crystal; space group; case; theory; remark; result
Ca3SrZn; Cm, no. 8; -; r2SCAN meta-GGA; -; electronic density of states near the Fermi level (within about 0.2 eV) 1.142 states/eV per atom
AgCuLa2(110) surface; P4/mmm, no. 123; 5.2 Å film; HSE06 hybrid DFT; -; E_vac − EF 2.7 eV
HS2Sb; P-1, no. 2; neutral H monovacancy, 32-atom cell; rVV10; -; "cell spin magnetic moment 0.989 μ_B; largest atomic spin magnetic moment 0.204 μ_B"
Te4Zr5(001) surface; I4/m, no. 87; 7.6 Å film; HISS; doubtful: it includes the strain energy of another functional's geometry; surface energy per unit area 1.2 J/m2
AuIn4Ni2; -; (10-11) slab, about 7 Å thick (on the ordered crystal's own axes), with Bi for the outermost In; HSE06 hybrid DFT; -; E_vac − EF 4.2 eV
Ge3Ir4ScSr2; P-4m2, no. 115; -; DFT (PBEsol); -; electronic density of states near the Fermi level (within about 0.4 eV) 0.465 states/eV per atom
Ag5Mg6Sn; Immm, no. 71; Sb on the Sn site, 1 in 4; r2SCAN+SOC; -; electronic density of states near the Fermi level (within about 0.4 eV) 0.260 states/eV per atom
Ba3BrFN2Sr; Pm, no. 6; -; r2SCAN meta-GGA; -; E_mix (ref. Ba4N2FBr and Sr4N2FBr, both R-3m) 8.454 meV per atom